Computed values

formula; symmetry; system; functional; remark; result
InCr4NiSe8; I-4m2, tetragonal; -; WC; doubtful; "mean density of states in a window of roughly ±0.4 eV centred on EF 0.400 states/eV per atom; degree of spin polarisation around EF 75.89 %; highest spin magnetic moment among all atomic sites 2.922 μB"
Pt2Si (diplatinum silicide); I4/mmm, tetragonal; antimony-on-platinum substitution (Sb_Pt), with 12.5% antimony; PBEsol; -; mean density of states in a window of roughly ±0.4 eV centred on EF 0.405 states/eV per atom
WIr8; I4/mmm; Ag substituting for Ir (next to 11 Ir and 1 W), 1 in 24; r2SCAN+SOC; -; mean density of states in a window of roughly ±0.4 eV centred on EF 0.742 states/eV per atom
Sc3Si; Pnma; neutral Sc vacancy (12-fold site), 32-atom cell; PBEsol; -; mean density of states in a window of roughly ±0.4 eV centred on EF 1.312 states/eV per atom
Y2CoPtC; P4/mmm, tetragonal; nickel-on-cobalt substitution (Ni_Co), sublattice concentration 1/6; HSE06; -; mean density of states in a window of roughly ±0.4 eV centred on EF 0.357 states/eV per atom
D022 NbAl3; I4/mmm; Pt substituting for Nb, 1 in 9; SCAN; -; mean density of states in a window of roughly ±0.4 eV centred on EF 0.166 states/eV per atom
(11-20) SrPdSb surface; P6_3/mmc, hexagonal; 9.0 Å thin film; BEEF-vdW; -; mean density of states in a window of roughly ±0.4 eV centred on EF 0.767 states/eV per atom
PdTe (palladium monotelluride); R3m, rhombohedral; -; r2SCAN; -; mean density of states in a window of roughly ±0.4 eV centred on EF 0.436 states/eV per atom
Zr3CoRuSn3; P-62c; -; PBEsol; -; "mean density of states in a window of roughly ±0.4 eV centred on EF 0.575 states/eV per atom; formation energy referenced to the P-62m phases of Zr3Co2Sn3 and Zr3Ru2Sn3 6.629 meV atom⁻¹"
Zr6InC; R-3, rhombohedral; nitrogen-on-carbon substitution (N_C), sublattice concentration 1/4; r2SCAN+SOC; -; mean density of states in a window of roughly ±0.4 eV centred on EF 0.883 states/eV per atom
Fe4NiGa2; R-3m, rhombohedral; -; r2SCAN+rVV10; -; "mean density of states in a window of roughly ±0.4 eV centred on EF 0.554 states/eV per atom; degree of spin polarisation around EF -30.13 %; highest spin magnetic moment among all atomic sites 2.677 μB"
Hf2WTiO8; Pm, monoclinic; chlorine-on-oxygen substitution (Cl_O) (site 6 of 8), sublattice concentration 1/16; BEEF-vdW; doubtful; "mean density of states in a window of roughly ±0.4 eV centred on EF 0.256 states/eV per atom; degree of spin polarisation around EF 18.93 %; total magnetization of the cell 2.857 μB"
CeMo2CSi2; P4/mmm, tetragonal; arsenic-on-silicon substitution (As_Si), sublattice concentration 1/8; optB86b-vdW; -; mean density of states in a window of roughly ±0.4 eV centred on EF 1.540 states/eV per atom
ScV2B6; P6/mmm, hexagonal; -; HSE06; -; mean density of states in a window of roughly ±0.4 eV centred on EF 0.251 states/eV per atom
TaSn2; P3_112, trigonal; neutral tin-site vacancy (V_Sn), 27-atom simulation cell; r2SCAN; -; mean density of states in a window of roughly ±0.4 eV centred on EF 0.396 states/eV per atom
Hf3Ti2Sb3; P6_3/mcm, hexagonal; -; r2SCAN; -; mean density of states in a window of roughly ±0.4 eV centred on EF 0.777 states/eV per atom